Within LAK on r2SCAN geometries, an O atom (bonded to 1 In, 1 Ga and 1 Zn; 3.12 Å from the defect) at interstitial H (charge +1; as a hydroxyl; nearest metals Zn at 2.5 Å, In at 2.5 Å, Zn at 2.7 Å, In at 2.8 Å and Ga at 3.5 Å) in a-InGaZnO (In:Ga:Zn = 3:1:2) (remark: such values missed their lab check; a learned potential made the glass; includes a lasting rearrangement of the glass; the sign means little, as η is near 1) is found to have a NQCC C_Q for ¹⁷O of -3.91 MHz.
An O atom (bonded to 3 In and 1 Zn; 2.70 Å from the defect) at an O vacancy holding one H (charge +1; as H on metal; the missing O was bonded to 3 In and 1 Zn; nearest metals Zn at 2.0 Å, In at 2.2 Å, In at 2.2 Å, In at 2.7 Å and Zn at 3.3 Å) in amorphous oxide of In and Zn in the atomic ratio 1:1 was studied in LAK on r2SCAN geometries (remark: such values missed their lab check; a learned potential made the glass; the sign means little, as η is near 1), where its NQCC C_Q for ¹⁷O equals 1.35 MHz.
An O atom (bonded to 3 In; 3.44 Å from the defect) at interstitial H (charge +1; as a hydroxyl; nearest metals In at 2.5 Å, Zn at 2.7 Å, In at 2.8 Å, Ga at 2.9 Å and In at 3.1 Å) in a-InGaZnO (In:Ga:Zn = 2:1:2) was studied in LAK on r2SCAN geometries (remark: such values missed their lab check; a learned potential made the glass), where its NQCC C_Q for ¹⁷O equals 3.70 MHz.
Within LAK on r2SCAN geometries, an O atom (bonded to 1 In, 1 Ga and 1 Zn; 2.84 Å from the defect) at interstitial H (charge -1; as a hydroxyl; nearest metals Zn at 2.5 Å, In at 2.5 Å, In at 2.6 Å, Zn at 2.6 Å and In at 3.6 Å) in low-density non-crystalline InGaZnO4 (mass density 5.24 g/cm³) (remark: such values missed their lab check; a learned potential made the glass; metals trap two of the electrons, and in HSE06 such forms are almost never as stable as charge +1; includes a lasting rearrangement of the glass) is found to have a NQCC C_Q for ¹⁷O of 4.27 MHz.
Within r²SCAN, an O atom (bonded to 3 In and 1 Zn; 3.63 Å from the defect) at interstitial H (charge -1; as a hydroxyl; nearest metals In at 2.3 Å, Zn at 2.4 Å, In at 2.5 Å, Zn at 2.5 Å and In at 2.7 Å) in a-InGaZnO (In:Ga:Zn = 4:1:1) (remark: such values missed their lab check; a learned potential made the glass; it may ionize in a larger cell; metals trap two of the electrons, and in HSE06 such forms are almost never as stable as charge +1) is found to have a NQCC C_Q for ¹⁷O of 3.15 MHz and an asymmetry parameter η of the electric field gradient tensor of 0.16.
An O atom (bonded to 1 In, 1 Ga and 2 Zn at 1.95 to 2.13 Å) in a-InGaZnO (In:Ga:Zn = 3:1:1) (defect-free quenched configuration #1) was studied in LAK on r2SCAN geometries (remark: such values missed their lab check; a learned potential made the glass), where its NQCC C_Q for ¹⁷O equals 1.93 MHz.
An O atom (bonded to 2 In and 1 Zn; 1.65 Å from the defect) at interstitial H (charge +1; as a hydroxyl; nearest metals Zn at 2.5 Å, In at 2.7 Å, In at 2.7 Å, In at 2.7 Å and Zn at 2.9 Å) in a-InGaZnO (In:Ga:Zn = 2:1:3) was studied in LAK on r2SCAN geometries (remark: such values missed their lab check; a learned potential made the glass; includes a lasting rearrangement of the glass), where its NQCC C_Q for ¹⁷O equals -3.71 MHz.
Within r²SCAN, an O atom (bonded to 4 In; 3.14 Å from the defect) at an O vacancy holding two H (charge +2; as one H on metal and a hydroxyl; the missing O was bonded to 4 In; nearest metals In at 2.1 Å, In at 2.2 Å, In at 2.3 Å, In at 2.3 Å and In at 3.4 Å) in amorphous In-Ga-Zn oxide (In:Ga:Zn = 10:1:1) (remark: such values missed their lab check; a learned potential made the glass; the sign means little, as η is near 1) is found to have a NQCC C_Q for ¹⁷O of -1.50 MHz and an asymmetry parameter η of the electric field gradient tensor of 0.98.
Within LAK on r2SCAN geometries, an O atom (bonded to 3 In; 2.84 Å from the defect) at an O vacancy holding one H (charge +1; as H on metal; the missing O was bonded to 3 In and 1 Zn; nearest metals Zn at 1.9 Å, In at 2.2 Å, In at 2.4 Å, In at 2.6 Å and In at 3.5 Å) in a-InGaZnO (In:Ga:Zn = 2:1:1) (remark: such values missed their lab check; a learned potential made the glass) is found to have a NQCC C_Q for ¹⁷O of 5.86 MHz.
Within LAK on r2SCAN geometries, an O atom (bonded to 1 Ga and 3 Zn; 2.00 Å from the defect) at interstitial H (charge -1; as a hydroxyl; nearest metals Zn at 2.3 Å, Zn at 2.4 Å, Ga at 2.4 Å, Zn at 2.7 Å and Zn at 2.9 Å) in a-InGaZnO (In:Ga:Zn = 1:3:6) (remark: such values missed their lab check; a learned potential made the glass; metals trap two of the electrons, and in HSE06 such forms are almost never as stable as charge +1) is found to have a NQCC C_Q for ¹⁷O of 2.15 MHz.
An O atom (bonded to 3 Ga; 3.56 Å from the defect) at interstitial H (charge +1; as a hydroxyl; nearest metals Ga at 2.4 Å, Ga at 2.4 Å, Ga at 2.7 Å, Ga at 2.7 Å and Ga at 2.7 Å) in Ga2O3 (amorphous) was studied in HSE06 on r2SCAN geometries (remark: such values missed their lab check; a learned potential made the glass), where its NQCC C_Q for ¹⁷O equals 6.58 MHz.
An O atom (bonded to 1 Ga and 3 Zn; 3.93 Å from the defect) at interstitial H (charge -1; as H on metal; nearest metals Ga at 1.5 Å, Zn at 2.6 Å, Ga at 3.0 Å, Ga at 3.0 Å and Ga at 3.1 Å) in a-InGaZnO (In:Ga:Zn = 1:3:2) was studied in HSE06 on r2SCAN geometries (remark: such values missed their lab check; a learned potential made the glass; usually not the lowest form at this charge), where its NQCC C_Q for ¹⁷O equals 2.68 MHz.
Within HSE06 on r2SCAN geometries, an O atom (bonded to 1 In and 3 Zn at 1.89 to 2.38 Å) in amorphous In-Ga-Zn oxide (In:Ga:Zn = 1:1:4) (defect-free, quenched sample 1) (remark: such values missed their lab check; a learned potential made the glass) is found to have a NQCC C_Q for ¹⁷O of 2.51 MHz.
Within HSE06 on r2SCAN geometries, an O atom (bonded to 1 In, 2 Ga and 1 Zn at 1.87 to 2.61 Å) in a-InGaZnO (In:Ga:Zn = 1:2:1) (defect-free quenched configuration #4) (remark: such values missed their lab check; a learned potential made the glass) is found to have a NQCC C_Q for ¹⁷O of 3.95 MHz.
An O atom (bonded to 3 In and 2 Zn at 2.04 to 2.56 Å) in a-InGaZnO (In:Ga:Zn = 5:1:3) (defect-free quenched configuration #2) was studied in LAK on r2SCAN geometries (remark: such values missed their lab check; a learned potential made the glass), where its NQCC C_Q for ¹⁷O equals 0.85 MHz.
Within r²SCAN, an O atom (bonded to 3 Zn; to 4 Zn without the defect; 2.72 Å from the defect) at an O vacancy holding two H (charge +2; as one H on metal and a hydroxyl; the missing O was bonded to 2 Ga and 1 Zn; nearest metals Ga at 1.4 Å, Zn at 1.9 Å, Ga at 2.3 Å, Zn at 3.6 Å and Zn at 3.6 Å) in amorphous Ga-Zn oxide (Ga:Zn = 1:5) (remark: such values missed their lab check; a learned potential made the glass; includes a lasting rearrangement of the glass) is found to have a NQCC C_Q for ¹⁷O of 4.94 MHz and an asymmetry parameter η of the electric field gradient tensor of 0.50.
Within HSE06 on r2SCAN geometries, an O atom (bonded to 3 Ga; 3.76 Å from the defect) at interstitial H (charge -1; as a hydroxyl; nearest metals Ga at 2.4 Å, Ga at 2.4 Å, In at 2.5 Å, In at 2.6 Å and Ga at 3.0 Å) in amorphous oxide of In and Ga in the atomic ratio 1:5 (remark: such values missed their lab check; a learned potential made the glass; metals trap two of the electrons, and in HSE06 such forms are almost never as stable as charge +1) is found to have a NQCC C_Q for ¹⁷O of 2.89 MHz.
An O atom (neighbours Ga at 1.92 Å (which has 4 O), Zn at 1.96 Å (3 O), Zn at 2.00 Å (4 O), Zn at 2.13 Å (4 O); 2.62 Å from the defect) at an O vacancy holding one H (charge +1; as H on metal; the missing O was bonded to 2 In and 2 Zn; nearest metals In at 2.0 Å, Zn at 2.2 Å, In at 2.3 Å, Zn at 2.6 Å and In at 3.4 Å) in a-InGaZnO (In:Ga:Zn = 4:2:3) was studied in LAK on r2SCAN geometries (remark: such values missed their lab check; a learned potential made the glass), where its NQCC C_Q for ¹⁷O equals 1.66 MHz and its asymmetry parameter η of the electric field gradient tensor equals 0.66.
An O atom (bonded to 1 In and 2 Ga; 2.61 Å from the defect) at interstitial H (charge +1; as a hydroxyl; nearest metals Ga at 2.4 Å, Ga at 2.4 Å, Ga at 2.7 Å, Ga at 2.8 Å and Ga at 3.0 Å) in amorphous oxide of In and Ga in the atomic ratio 1:2 was studied in HSE06 on r2SCAN geometries (remark: such values missed their lab check; a learned potential made the glass; includes a lasting rearrangement of the glass), where its NQCC C_Q for ¹⁷O equals 5.31 MHz.
Within LAK on r2SCAN geometries, an O atom (bonded to 3 In and 1 Ga at 1.94 to 2.28 Å) in amorphous In-Ga-Zn oxide (In:Ga:Zn = 3:2:1) (defect-free, quenched sample 2) (remark: such values missed their lab check; a learned potential made the glass) is found to have a NQCC C_Q for ¹⁷O of -2.45 MHz.
Within r²SCAN, an O atom (bonded to 1 In and 3 Zn; 3.85 Å from the defect) at interstitial H (charge +1; as a hydroxyl; nearest metals Zn at 2.3 Å, In at 2.6 Å, In at 2.6 Å, Zn at 2.6 Å and In at 2.9 Å) in amorphous oxide of In and Zn in the atomic ratio 2:1 (remark: such values missed their lab check; a learned potential made the glass) is found to have a NQCC C_Q for ¹⁷O of -2.77 MHz and an asymmetry parameter η of the electric field gradient tensor of 0.17.